Computed values

Within r2SCAN+rVV10, GaBi [Fmmm, no. 69] is found to have an absolute value of the nuclear quadrupole coupling constant of bismuth of 98.8 MHz and a highest NQR transition frequency for Bi of 16.4 MHz.
Cs2Rb2CdSb2 [R-3m, no. 166] was studied in r2SCAN+rVV10, where its absolute value of the nuclear quadrupole coupling constant of antimony equals 209 MHz and its highest NQR transition frequency for Sb equals 62.7 MHz.
Within r2SCAN+rVV10, TcOCl2 [C2/m, no. 12] is found to have an absolute value of the nuclear quadrupole coupling constant of oxygen of 0.129 MHz and a highest NQR transition frequency for O of 0.037 MHz.
Within r2SCAN, Ca2Ni3RuAs4 [P-4m2, no. 115] is found to have an absolute value of the nuclear quadrupole coupling constant of ruthenium of 43.7 MHz and a highest NQR transition frequency for Ru of 13.1 MHz.
Ti3Cr2Si3 [P63/mcm, no. 193] was studied in r2SCAN, where its absolute value of the nuclear quadrupole coupling constant of chromium equals 7.98 MHz, its highest NQR transition frequency for Cr equals 3.99 MHz, its EFG tensor eigenvalue Vzz for Si equals 2.92 ×10²¹ V/m² and its asymmetry parameter η of the Si EFG tensor equals 0.10.
Within r2SCAN+rVV10, CaLa2MgO [P4/mmm] is found to have an absolute value of the nuclear quadrupole coupling constant of lanthanum of 54.9 MHz, a highest NQR transition frequency for La of 11.6 MHz, an EFG tensor eigenvalue Vzz for Mg of 0.49 ×10²¹ V/m², an asymmetry parameter η of the Mg EFG tensor of 0.00, an absolute value of the nuclear quadrupole coupling constant of magnesium of 2.38 MHz and a highest NQR transition frequency for Mg of 0.713 MHz.
Within r2SCAN+U, KBe2CrF8 [R-3, no. 148] is found to have an absolute value of the nuclear quadrupole coupling constant of beryllium of 0.558 MHz, a highest NQR transition frequency for Be of 0.279 MHz, an EFG tensor eigenvalue Vzz for Cr of -0.59 ×10²¹ V/m², an asymmetry parameter η of the Cr EFG tensor of 0.00, an absolute value of the nuclear quadrupole coupling constant of chromium of 2.15 MHz and a highest NQR transition frequency for Cr of 1.08 MHz.
CaAg3Zn2 [Cmcm, no. 63] was studied in r2SCAN, where its absolute value of the nuclear quadrupole coupling constant of zinc equals 5.00 MHz and its highest NQR transition frequency for Zn equals 1.34 MHz.